- elementary step CH2NC(CH3)NC* + * → CHNC(CH3)NC* + H* on Ru(10-15): harmonic transition-state theory on RPBE//rev-vdW-DF2 log10 of the rate constant of the forward reaction in s⁻¹ at 200 °C 9.5, log10 of the rate constant of the forward reaction in s⁻¹ at 300 °C 10.2, log10 of the rate constant of the forward reaction in s⁻¹ at 400 °C 10.7, 300 °C reverse rate constant per site at unit coverages, log10(k/s⁻¹) 9.7
- the reaction N(CH3)2* + HCOOH* → HN(CH3)2* + HCOO* on Mo(321): harmonic transition-state theory on r²SCAN+rVV10//rev-vdW-DF2 (remark: the same calculation in rev-vdW-DF2 missed its lab check on barriers) log10 of the site-normalized forward rate constant in s⁻¹ at unit coverages, 200 °C 2.9, log10 of the site-normalized forward rate constant in s⁻¹ at unit coverages, 300 °C 4.5, log10 of the site-normalized forward rate constant in s⁻¹ at unit coverages, 400 °C 5.7, 300 °C reverse rate constant per site at unit coverages, log10(k/s⁻¹) 3.1